Calculated properties

formula  system  theory  spin magnetic moment within the atom-centered spheres of the SiH2 at 145.3 fs into the trajectory [Bohr magnetons]  spin magnetic moment within the atom-centered spheres of the SiH2 at 178.3 fs into the trajectory [Bohr magnetons]  spin magnetic moment within the atom-centered spheres of the SiH2 at 214.3 fs into the trajectory [Bohr magnetons]  spin magnetic moment within the atom-centered spheres of the SiH2 at 253.3 fs into the trajectory [Bohr magnetons]  spin magnetic moment within the atom-centered spheres of the SiH2 at 296.8 fs into the trajectory [Bohr magnetons]
(2×1)-reconstructed Si0.5Ge0.5(100) surface with one H bonded to each dimer atom and 2.4 HF per nm² added afterward  recoil ejection of SiH2 from the surface, single 5.216 eV recoil event, entire SiH2 fragment knocked perpendicularly away from the surface, initially held by 2 Si–Ge bonds with its Si atom 2.95 Å lower than the highest atom, lateral cell area 1.22 nm², 0 K  r²SCAN molecular dynamics  0.00  0.00  0.00  0.00  0.00